Simulation summary

## WC [P-6m2], interstitial He, most stable site, He next to 3 W and 6 C, He taken from He gas
PBEsol on rescaled r2SCAN geometries results
remark: not checked against measurements
solution energy without ZPE correction: 5.34 eV
E_sol incl. r2SCAN ZPE: 5.48 eV

## ZrB2 [P6/mmm], Si on B's site, rich limits set by the pure elements or spontaneous vacancies, ignoring other compounds
RPBE on r2SCAN geometries results
remark: not checked against measurements; may not be converged with the cell's size
defect formation energy of dissolved Si, Zr-rich chemical potentials, bulk Si reference: 0.65 eV
defect formation energy of dissolved Si, B-rich chemical potentials, bulk Si reference: 2.14 eV

## PtAl2 [Fm-3m], Sn on Al's site, rich limits set by the pure elements or spontaneous vacancies, ignoring other compounds
RPBE on r2SCAN geometries results
remark: not checked against measurements
defect formation energy of dissolved Sn, Pt-rich chemical potentials, bulk Sn reference: -0.53 eV
defect formation energy of dissolved Sn, Al-rich chemical potentials, bulk Sn reference: 0.79 eV

## NiSi₂ [Fm3̄m, cubic], silicon-site antimony (Sb_{Si})
PBEsol on r2SCAN geometries results
remark: not checked against measurements
defect formation energy of dissolved Sb, chemical potentials fixed by bulk Sb and bulk Si: 1.94 eV

## HfC [Fm3̄m, cubic], zinc interstitial (Znᵢ)
optB86b-vdW on r2SCAN geometries results
remark: not checked against measurements
Zn defect formation energy (reference: elemental bulk Zn): 6.44 eV

## TaN [P6̄2m, hexagonal], Br trapped at a vacancy of N, Br coordination: 5 Ta + 6 N, incl. E_f of the N vacancy, μ_Br from Br₂(g), μ_N from elemental N
r²SCAN results
remark: not checked against measurements
solution energy without ZPE correction: 9.22 eV
heat of solution with zero-point correction: 9.27 eV

## Ni₃Al [Pm3̄m, cubic], I trapped at a vacancy of Ni, I coordinated by 11 Ni and 1 Al, one Al displaced from its site onto the Ni sublattice, vacancy formation energy included, I from HI with H₂ as by-product, removed Ni referenced to elemental Ni
r2SCAN+rVV10 on rescaled r2SCAN geometries results
remark: not checked against measurements; run without spin, though r2SCAN would give the crystal moments
solution energy without ZPE correction: 2.88 eV
E_sol incl. r2SCAN ZPE: 2.90 eV

## an extra Co atom in amorphous MgAl2O4, charge -1, Fermi level at mid-gap, mean over cells' lowest sites
r²SCAN results
remark: not checked against measurements; a learned potential made the glass
formation energy in the Co-rich limit (bulk Co reference): 4.56 eV
solution energy relative to an isolated Co atom: -0.06 eV

## RuSi [Pm3̄m, cubic], cadmium interstitial (Cdᵢ)
PBEsol on r2SCAN geometries results
remark: not checked against measurements; it pushes an atom of Si off its site
Cd defect formation energy (reference: elemental bulk Cd): 8.09 eV

## TiC [Fm3̄m, cubic], carbon-site bismuth (Bi_{C})
RPBE on r2SCAN geometries results
remark: not checked against measurements
dissolution energy of Bi with bulk Bi and diamond as reference states: 7.97 eV

## Hf [P6₃/mmc, hexagonal], rhodium interstitial (Rhᵢ)
r²SCAN results
remark: not checked against measurements
Rh defect formation energy (reference: elemental bulk Rh): 1.11 eV

## TiSi₂ [Fddd, orthorhombic], titanium-site cadmium (Cd_{Ti}), chemical potentials bounded by the elemental phases or spontaneous vacancy formation, competing compounds not considered
optB86b-vdW on r2SCAN geometries results
remark: not checked against measurements
defect formation energy of dissolved Cd, Ti-rich chemical potentials, bulk Cd reference: 3.99 eV
defect formation energy of dissolved Cd, Si-rich chemical potentials, bulk Cd reference: 2.33 eV

## OsAl [Pm3̄m, cubic], aluminum-site molybdenum (Mo_{Al}), chemical potentials bounded by the elemental phases or spontaneous vacancy formation, competing compounds not considered
PBEsol on r2SCAN geometries results
remark: not checked against measurements
defect formation energy of dissolved Mo, Os-rich chemical potentials, bulk Mo reference: -0.23 eV
defect formation energy of dissolved Mo, Al-rich chemical potentials, bulk Mo reference: 0.48 eV

## CuAl₂ [I4/mcm, tetragonal], copper-site cadmium (Cd_{Cu}), chemical potentials bounded by the elemental phases or spontaneous vacancy formation, competing compounds not considered
RPBE on r2SCAN geometries results
remark: not checked against measurements
defect formation energy of dissolved Cd, Cu-rich chemical potentials, bulk Cd reference: 1.65 eV
defect formation energy of dissolved Cd, Al-rich chemical potentials, bulk Cd reference: 1.19 eV

## Al [Fm3̄m, cubic], phosphorus interstitial (Pᵢ), P dissolved from P2 gas into its most stable position, adjacent to 6 Al, with off-site displacement of host Al
PBEsol on rescaled r2SCAN geometries results
remark: not checked against measurements
solution energy without ZPE correction: 1.05 eV
E_sol incl. r2SCAN ZPE: 1.08 eV

## Nb2N [P-31m], Ir on Nb's site
RPBE on r2SCAN geometries results
remark: not checked against measurements
defect formation energy of dissolved Ir, chemical potentials fixed by bulk Ir and bulk Nb: 2.54 eV